First-principles data

Ag₂AsN₄P (I4̄) was studied in PET-OMAD-S (machine-learned potential), where its ΘD (elastic) equals 426.2 K.
Within DFT (PBEsol), LiSe₂Y (P3̄m1) is found to have a ΘD (elastic) of 285.9 K.
Ga₂PdRh₃ (P2/m) was studied in DFT (PBEsol), where its ΘD (elastic) equals 380.8 K.
Within DFT (PBEsol), BiNaSe₂ (R3m) is found to have a ΘD (elastic) of 186.6 K.
Within HSEsol, BaCdInPd (R3m) is found to have a ΘD (elastic) of 185.5 K.
Au₂RhSc (I4/mmm) was studied in DFT (PBEsol), where its ΘD (elastic) equals 299.1 K.
Within DFT (PBEsol), Cl₄CsK₃ (Cmmm) is found to have a ΘD (elastic) of 194.7 K.
Within MACE-MPA-0 (machine-learned potential), PbS₃TeZn₃ (Pm) is found to have a ΘD (elastic) of 187.4 K.
C₄Si₃Ti (P4̄m2) was studied in GFN1-xTB (tight binding), where its ΘD (elastic) equals 753.9 K.
Be₂Cd₂HgTe₅ (R3m) was studied in DFT (PBEsol), where its ΘD (elastic) equals 188.4 K.
Within PBEsol+U, Be₂HgTe₄Zn (P3m1) is found to have a ΘD (elastic) of 219.7 K.
Within MACE-MPA-0 (machine-learned potential), Cd₂MgS₄Zn (Pm) is found to have a ΘD (elastic) of 257.5 K.
Sr2TlInCl6 (R3) was studied in DFT (PBEsol), where its ΘD (elastic) equals 135.8 K.
LaN₂OTa (Pmc2₁) was studied in DFT (PBEsol), where its ΘD (elastic) equals 463.1 K.
C₄NbTaV₂ (P2/m) was studied in DFT (PBEsol), where its ΘD (elastic) equals 772.3 K.
Within DFT (PBEsol), N₂NbTi (Pmma) is found to have a ΘD (elastic) of 765.1 K.
GaAlB2P4 (Cm) was studied in PET-MAD-S 1.6 (machine-learned potential), where its ΘD (elastic) equals 668.8 K.
Within DFT (PBEsol), MgS₃Se₃Zn₅ (P3m1) is found to have a ΘD (elastic) of 294.0 K.
Ag₂AsBa₄P (P2/m) was studied in DFT (PBEsol), where its ΘD (elastic) equals 156.9 K.
Within PET-OMAD-S (machine-learned potential), Al₃AsGaP₃ (Pm) is found to have a ΘD (elastic) of 432.2 K.
Cl₄CsPdRb (Pmmm) was studied in LC-ωPBE, where its ΘD (elastic) equals 144.4 K.
Within HSE06 hybrid DFT, KS₂Sc (P3̄m1) is found to have a ΘD (elastic) of 397.0 K.
Au2Al2SSe3 (C2) was studied in DFT (PBEsol), where its ΘD (elastic) equals 170.2 K.
Ba₂O₅Sb₂ (P2₁/c) was studied in MACE-MPA-0+D3(BJ) (machine-learned potential), where its ΘD (elastic) equals 272.4 K.
Within DFT (PBEsol), BaSrCa2Ge2 (Pmn21) is found to have a ΘD (elastic) of 240.8 K.
Within rev-vdW-DF2, Sr2MgS3 (P-3m1) is found to have a ΘD (elastic) of 358.0 K.
Within DFT (PBEsol), O₄PdS (C2/c) is found to have a ΘD (elastic) of 240.7 K.
NbCu2 (I4/mmm) was studied in HSE06 hybrid DFT, where its ΘD (elastic) equals 331.1 K.
Within DFT (PBEsol), As₂CaN₄ (Cc) is found to have a ΘD (elastic) of 423.9 K.
Ga2S3 (Imm2) was studied in r2SCAN meta-GGA, where its ΘD (elastic) equals 318.2 K.
Within PET-OMAD-S (machine-learned potential), Al₃In₃N₅Sb (Cm) is found to have a ΘD (elastic) of 383.1 K.
WMo3N4 (Pmm2) was studied in DFT (PBEsol), where its ΘD (elastic) equals 620.3 K.